DFT results

crystal  case  method  result
transition state for conversion of TaCl4I and HI into TaCl3I2 and HCl by homogeneous vapor-phase protonolysis  on the singlet potential energy surface  ωB97X-D3(BJ)  d(Ta–Cl) of the breaking bond 2.53 angstrom; order of the breaking tantalum-chlorine bond from Mayer analysis 0.66; d(H–I) of the breaking bond 1.82 angstrom; order of the breaking hydrogen-iodine bond from Mayer analysis 0.56; d(Ta–I) of the forming bond 2.92 angstrom; forming-bond Ta-I Mayer BO 0.59
entrance-channel complex of the gas-phase Ta(CH3)3Cl2 + CH3SH → Ta(CH3S)(CH3)3Cl + HCl protolysis  singlet state  ωB97X-D3(BJ)  tantalum–chlorine distance for the bond that the reaction cleaves 2.35 angstrom; Ta-Cl MBO (bond broken on reaction) 1.07; hydrogen–sulfur distance for the bond that the reaction cleaves 1.34 angstrom; H-S MBO (bond broken on reaction) 0.95; Ta–S separation for the bond created by the reaction 2.78 angstrom; Mayer bond order for the tantalum–sulfur bond established in the course of the reaction 0.40
saddle point for the gas-phase Ta(C2H5)(CH3)3Cl + Zn(C2H5)2 → Ta(C2H5)2(CH3)3 + Zn(C2H5)Cl ligand-exchange reaction  on the singlet potential energy surface  ωB97X-D3(BJ)  d(Ta–Cl) of the breaking bond 2.84 angstrom; order of the breaking tantalum-chlorine bond from Mayer analysis 0.27; d(Zn–C) of the breaking bond 2.82 angstrom; order of the breaking zinc-carbon bond from Mayer analysis 0.09; d(Ta–C) of the forming bond 2.22 angstrom; forming-bond Ta-C Mayer BO 1.00
metathesis reaction Ta(CH3)3Cl2(g) + SiH3N(CH3)2(g) → Ta(N(CH3)2)(CH3)3Cl(g) + SiH3Cl(g)  -  ωB97X-D3(BJ)  r(Ta–Cl) of the reacting bond in the first reactant 2.33 angstrom; Ta–Cl Mayer bond order in the first reactant (reacting bond) 1.11; Hirshfeld stockholder charge of the first reactant's tantalum atom 0.68 e; separation between the Si and N atoms of the second reactant's reacting bond 1.72 angstrom; second-reactant Mayer bond order for the Si–N bond that undergoes reaction 1.11; Hirshfeld charge of the silicon atom in the second reactant 0.34 e
the gas-phase protolysis Ta(OH)3Cl2 + H2O → Ta(OH)4Cl + HCl  -  ωB97X-D3(BJ)  r(Ta–Cl) of the reacting bond in the first reactant 2.40 angstrom; Ta–Cl Mayer bond order in the first reactant (reacting bond) 0.95; Hirshfeld stockholder charge of the first reactant's tantalum atom 0.80 e; separation between the H and O atoms of the second reactant's reacting bond 0.96 angstrom; second-reactant Mayer bond order for the H–O bond that undergoes reaction 1.00